According to HSE06, Zn2TiO4 in P4322 (+0.75% biaxial strain in the (001) plane) has a calculated energy band gap of 4.25 eV. Measurements on unstrained Zn2TiO4 (cubic inverse spinel, Fd-3m) find an optical gap of 3.44 eV (direct Tauc plot, phase assigned within multiphase powder, diffuse reflectance Tauc plot).

At the PET-MAD-S 1.6+D3(BJ) (machine-learned potential) level, Ga₇P₂As₃Sb₂ in R3m, #160 shows a heat of formation of -0.35 eV atom⁻¹.

At the MVS level, Ta2MoPd9 in P4/mmm (+3.6% biaxial strain in the (001) plane, other dimensions held) shows a near-Fermi-level density of states (DOS, window half-width ≈ 0.4 eV) of 0.680 states/eV per atom, a DOS spin polarization near EF of 37.59 % and a maximum local spin moment of 2.907 μ_B.

At the vdW-DF3-opt1 level, AuAlS₂ in I4̄2d, #122 (remark: without LO-TO splitting) shows a highest optical phonon frequency at Γ of 439 cm^-1.

According to r2SCAN+D3(BJ), C₁₆H₂₈CuN₂O₂ in C2/c, #15 (remark: doubtful) has a hole effective mass (harmonic mean over directions) of 6.004 m0.

According to PET-OMat-S (machine-learned potential), ordered CuIn₀.₅Al₀.₅Se₂ in Aem2, #39 has an arithmetic mean of the Voigt and Reuss shear moduli of 22.51 GPa, an E_Hill of 59.55 GPa, a largest normal-mode wavenumber at the simulation cell's Brillouin-zone center of 362.9 cm^-1, a total-energy difference E − E(ordered I4̄2m) of 30.55 meV atom⁻¹, a VRH Poisson's ratio of 0.323 and a longitudinal sound velocity vl (polycrystalline) of 4.109 km/s.

At the r²SCAN level, RuPdGe₂Si₂ in R3̄m, #166 shows a density of 6.911 g/cm3, a ⟨dNN⟩ of 2.502 Å, a lattice parameter a of 4.098 Å, a cell length c of 20.26 Å and an average nearest-neighbor distance at the 8-coordinate Pd site of 2.531 Å.

At the LDA level, InAl3PSb3 in R3m shows a me* of 0.08 m0.